1. Rh [Fm-3m], interstitial Br, under 1 bar each of HBr and H2, if no compound forms: DFT-r2SCAN (remark: not checked against measurements; the small cell strains the interstitial, raising its energy) log₁₀ solubility of Br (Br/host atomic ratio) at 100 °C -108.6, log₁₀ solubility of Br (Br/host atomic ratio) at 400 °C -62.7, log₁₀ solubility of Br (Br/host atomic ratio) at 800 °C -41.4
2. otherwise H-terminated Si(110), reaction AsH2C(CH3)3(g) → AsHC(CH3)3* + H* (dissociative adsorption) at two top atoms that surface each other across a trough (bare Si and bare Si), 1.25 nm² cell: RPBE//r2SCAN+rVV10 (remark: not checked against measurements) product energy referenced to the separated reactants -1.76 eV
3. β-Si3N4 [P63/m], P on Si's site next to P on Si's site, charge +1, spin 1/2, about C1 symmetry, nucleus: P with 4 N at 1.68 to 2.08 Å, part of the defect and with the most spin: DFT-HSE06 (remark: this charge is never the stable one; the isotropic part lacks core polarization) ³¹P principal hyperfine coupling constant (smallest in magnitude) 3027 MHz, intermediate-magnitude principal value of the ³¹P hyperfine tensor 3053 MHz, strongest principal phosphorus-31 hyperfine coupling 3491 MHz
4. pseudomorphically strained Rh thin film on an adsorbate-free W-terminated WC(0001) substrate, 1 monolayer: r2SCAN+rVV10 vacuum level relative to the Fermi level 3.71 eV, shortest distance between the first layer and substrate W atoms 2.60 angstrom, QTAIM (Bader) charge per atom of the first layer -0.47 e, surface-layer spin moment per atom, magnitude, from Hirshfeld analysis 0.00 μ_B, d-band center of the topmost atomic layer (EF = 0) -1.96 eV
5. clean NiAl(110) with adsorbed BCl3, coverage 1.08 per nm², intact: r2SCAN+rVV10 (remark: this method missed its lab check) ΔE_ads (negative means binding) -0.67 eV
6. solid Ge2H6S (SMILES [GeH3][S][GeH3]), molecular crystal, space group Pbcn, 8 formula units per primitive cell, hypothetical packing copied from the Si analogue: rev-vdW-DF2 (remark: this method missed its lab check on differences between like compounds) ΔZPVE (solid → vapor) -2.7 kJ mol⁻¹
7. bare Mo(110), Cl atom (in Cl2Ti; bonded to Ti, and to 3 Mo of the surface) of the adsorbed product of the step TiCl3* → TiCl2* + Cl* (earlier: TiCl4 dissociates at its bond to Cl), coverage 0.89 per nm²: r2SCAN+rVV10 (remark: the product may have lower forms) bonded Cl–Ti distance 2.39 angstrom, d_min(Cl_ads–Mo_surf) 2.63 angstrom, maximum Cl–Mo bond distance to the substrate 2.84 angstrom, Δz above the uppermost heavy atom of the adsorbate-free surface 2.2 angstrom
8. gas-phase dissociative electron attachment e⁻ + ZrMe(OMe) → Zr(OMe) + CH3⁻: CCSD(T)//ωB97X-D3(BJ) (remark: not checked against measurements; a ground state's spin is unsure) Eth (thermochemical, 0 K) 2.56 eV
9. self-trapped hole center in the peroxide configuration (q = +2) in amorphous In-Ga-Zn oxide (2:3:1 cation ratio), on atoms within a few Å of an O site at the top of the valence band, originally bonded to Zn at 1.92 Å, Zn at 1.94 Å, In at 2.02 Å: HISS (remark: a learned potential made the glass; not checked against measurements, and a related check on crystals missed; one site in one model) (+2/0) defect level below the bottom of the conduction band 2.39 eV, (+2/0) defect level above the top of the valence band 1.39 eV
10. gas-phase dissociation MoCl2(NMe2)⁻ → MoCl2 + NMe2⁻: ωB97M-V//ωB97X-D3(BJ) (remark: not checked against measurements) ΔE_diss(0 K) 4.25 eV
11. Zn-doped wurtzite BeO with Zn on 50% of cation sites, stress-free, one quasi-random Be24Zn24O48 cell: r2SCAN+rVV10 cell volume per cation 18.13 Å^3, c-to-a ratio 1.604, mean u parameter 0.3795
12. clean Si(001)-2×1, reaction SiH3Cl(g) → SiH2Cl* + H* (dissociative adsorption; SiH2Cl goes to the Ge atom and H to the Si atom) at the two atoms of one dimer (bare Si and bare Ge), 2.36 nm² cell: RPBE//r2SCAN+rVV10 (remark: r2SCAN+rVV10 missed its lab check on barriers) Ea from the adsorbed state 0.36 eV, transition-state energy relative to the separated reactants 0.36 eV, energy barrier of the reverse step 1.61 eV